Task: estimate the r2SCAN+rVV10 result for InSnGeAs (#31).
Answer: ρ 5.58 g/cm3, signed distance to the hull of all other phases (positive above) 38 meV atom⁻¹ and cohesive energy 3.45 eV per atom

Q: What does r²SCAN give for gamma-MoC (P-6m2)?
A: The ρ is 8.67 g/cm3, the signed distance to the hull of all other phases (positive above) is -59 meV atom⁻¹, the cohesive energy is 6.78 eV per atom and the electronic DOS g(E$_{F}$) is 0.19 per eV per atom.
Experimentally, it has a density of 8.774 g/cm³ (WC type, 298 K, theoretical, from lattice constants).

Q: What does r2SCAN+rVV10 give for InSbSeS2 (R3m)?
A: The ρ is 5.18 g/cm3, the signed distance to the hull of all other phases (positive above) is 62 meV atom⁻¹ and the cohesive energy is 3.32 eV per atom.

Q: What does r²SCAN give for BaSrSn (#62)?
A: The ρ is 4.58 g/cm3, the signed distance to the hull of all other phases (positive above) is -23 meV atom⁻¹ and the cohesive energy is 3.16 eV per atom.

Task: estimate the r²SCAN result for TaPt$_{2}$ (#63).
Answer: ρ 19.62 g/cm3, signed distance to the hull of all other phases (positive above) -64 meV atom⁻¹, cohesive energy 7.26 eV per atom and electronic DOS g(E$_{F}$) 0.35 per eV per atom

Task: estimate the r²SCAN result for BaPb3Fe2Nb2O12 (P42nm).
Answer: ρ 7.65 g/cm3, signed distance to the hull of all other phases (positive above) 28 meV atom⁻¹ and cohesive energy 5.52 eV per atom

Q: What does r2SCAN+rVV10 give for AlAs7 (P212121)?
A: The ρ is 4.43 g/cm3 and the cohesive energy is 3.13 eV per atom.

Q: What does r²SCAN give for TbNbO$_{4}$ (#141)?
A: The ρ is 5.95 g/cm3 and the signed distance to the hull of all other phases (positive above) is 121 meV atom⁻¹.

Q: What does r²SCAN give for SrGa$_{6}$ (#123)?
A: The ρ is 5.11 g/cm3, the cohesive energy is 2.74 eV per atom and the electronic DOS g(E$_{F}$) is 0.449 per eV per atom.

Task: estimate the r²SCAN result for MgSc2S4 (Fd-3m).
Answer: ρ 2.66 g/cm3, signed distance to the hull of all other phases (positive above) -14 meV atom⁻¹ and cohesive energy 5.15 eV per atom

Task: estimate the r2SCAN+U result for Co$_{2}$AuO$_{4}$H (#166).
Answer: ρ 8.49 g/cm3 and signed distance to the hull of all other phases (positive above) 5 meV atom⁻¹

Task: estimate the r2SCAN+rVV10 result for ordered Sn$_{0.5}$Si$_{0.5}$As (#156).
Answer: ρ 4.73 g/cm3, signed distance to the hull of all other phases (positive above) 118 meV atom⁻¹ and cohesive energy 3.59 eV per atom

Q: What does r²SCAN give for LiGa$_{6}$Si (#166)?
A: The ρ is 4.71 g/cm3, the signed distance to the hull of all other phases (positive above) is 25 meV atom⁻¹ and the cohesive energy is 3.02 eV per atom.

Q: What does r²SCAN give for Mo$_{3}$N$_{2}$ (#194)?
A: The ρ is 9.38 g/cm3, the cohesive energy is 5.73 eV per atom and the electronic DOS g(E$_{F}$) is 0.481 per eV per atom.

Task: estimate the r²SCAN result for LaAlN2 (Pbca) (no spin).
Answer: ρ 5.66 g/cm3 and cohesive energy 5.70 eV per atom

Task: estimate the r2SCAN+U result for LiCu$_{3}$Ti$_{2}$O$_{6}$ (#193).
Answer: ρ 4.83 g/cm3 and signed distance to the hull of all other phases (positive above) -11 meV atom⁻¹

Task: estimate the r²SCAN result for TiNbC2 (R-3m).
Answer: ρ 6.39 g/cm3, signed distance to the hull of all other phases (positive above) 7 meV atom⁻¹, cohesive energy 7.43 eV per atom and electronic DOS g(E$_{F}$) 0.30 per eV per atom

Q: What does r2SCAN+rVV10 give for Ge5AsTe4 (I4/mmm)?
A: The ρ is 6.36 g/cm3, the signed distance to the hull of all other phases (positive above) is 113 meV atom⁻¹, the cohesive energy is 3.29 eV per atom and the electronic DOS g(E$_{F}$) is 0.41 per eV per atom.

Q: What does r2SCAN+U give for MoO$_{3}$ (#7)?
A: The ρ is 4.48 g/cm3 and the signed distance to the hull of all other phases (positive above) is 5 meV atom⁻¹.
When MoO3 (rhombic, Pnma) is measured, the density is 4.7 g/cm³.

Q: What does r2SCAN+U+rVV10 give for V$_{2}$IClF$_{4}$ (#51)?
A: The ρ is 3.72 g/cm3 and the electronic DOS g(E$_{F}$) is 0.093 per eV per atom.

Q: What does r2SCAN+rVV10 give for Rb7Na3Er4GeF24 (R3)?
A: The ρ is 4.64 g/cm3 and the signed distance to the hull of all other phases (positive above) is 64 meV atom⁻¹.

Q: What does r2SCAN+rVV10 give for Tl$_{2}$PdAs$_{4}$Se$_{6}$S$_{2}$ (#8)?
A: The ρ is 5.66 g/cm3, the signed distance to the hull of all other phases (positive above) is 34 meV atom⁻¹ and the cohesive energy is 3.15 eV per atom.

Task: estimate the r²SCAN result for ScSe (#187).
Answer: ρ 4.96 g/cm3, cohesive energy 5.05 eV per atom and electronic DOS g(E$_{F}$) 0.278 per eV per atom

Task: estimate the r²SCAN result for CdZn4S5 (R3m).
Answer: ρ 4.30 g/cm3, signed distance to the hull of all other phases (positive above) 21 meV atom⁻¹ and cohesive energy 3.08 eV per atom

Task: estimate the r2SCAN+rVV10 result for Zr(SeO$_{3}$)$_{2}$ (#205).
Answer: ρ 3.72 g/cm3 and cohesive energy 4.96 eV per atom
When Zr(SeO3)2 (phase not stated) is measured, the density is 4.3 g/cm³.

Task: estimate the r2SCAN+rVV10 result for LiVWS$_{4}$ (#51).
Answer: ρ 5.38 g/cm3, signed distance to the hull of all other phases (positive above) 27 meV atom⁻¹ and cohesive energy 5.05 eV per atom

Q: What does r²SCAN give for Fe2PtSe9 (P21)?
A: The ρ is 6.90 g/cm3, the signed distance to the hull of all other phases (positive above) is 72 meV atom⁻¹ and the cohesive energy is 3.35 eV per atom.

Task: estimate the r²SCAN result for ZnGa$_{12}$O$_{19}$ (#148).
Answer: ρ 5.98 g/cm3, signed distance to the hull of all other phases (positive above) 30 meV atom⁻¹ and cohesive energy 4.84 eV per atom

Task: estimate the r2SCAN+rVV10 result for PtSn3Se4S4 (P-3m1).
Answer: ρ 5.85 g/cm3, signed distance to the hull of all other phases (positive above) 23 meV atom⁻¹ and cohesive energy 3.78 eV per atom

Q: What does r²SCAN give for ScGe$_{3}$Te$_{6}$ (#149)?
A: The ρ is 5.33 g/cm3, the signed distance to the hull of all other phases (positive above) is 13 meV atom⁻¹, the cohesive energy is 3.32 eV per atom and the electronic DOS g(E$_{F}$) is 0.41 per eV per atom.

Q: What does r²SCAN give for ScHfB$_{4}$ (#51)?
A: The ρ is 7.42 g/cm3, the signed distance to the hull of all other phases (positive above) is 5 meV atom⁻¹, the cohesive energy is 6.86 eV per atom and the electronic DOS g(E$_{F}$) is 0.19 per eV per atom.

Task: estimate the r²SCAN result for TaMoN (#129).
Answer: ρ 13.02 g/cm3, signed distance to the hull of all other phases (positive above) 20 meV atom⁻¹ and electronic DOS g(E$_{F}$) 0.24 per eV per atom